Simulation summary

1. Sc5Sn3 (P63/mcm): r2SCAN, from the Fermi surface mean plasma frequency 1.65 eV
2. K₃CuSi₄ (Ama2): r2SCAN calculated band gap 1.73 eV
3. CaRhZnH (P6̄m2): PBEsol net magnetic moment 0.00 μB/atom
4. K₂CuNbSe₄ (Fddd): r2SCAN, of the electrons alone, at long wavelengths birefringence 0.400, refractive index 2.251
5. rubidium germanium iodide (RbGeI₃) (Pna2₁): r2SCAN+rVV10 density 4.40 g/cm³, energy above competing phases 9 meV/atom, cohesive energy 2.73 eV/atom
6. MgCd2MoO6 (C2/m): r2SCAN volume 11.4 Å³/atom
7. double perovskite Cs₂AgAsCl₆ (Fm3̄m): r2SCAN+rVV10 hole mass in the heaviest direction 0.42 mₑ, holes' distance to the next band at their edge 1.04 eV, electrons' least distance to the next band, among the states near their edge 2.05 eV, holes' least distance to the next band, among the states near their edge 0.94 eV, greatest mass of either carrier in any direction 0.42 mₑ, greater of the two carriers' density-of-states masses 1.12 mₑ
8. Na3YF6 (P21): r2SCAN volume 12.6 Å³/atom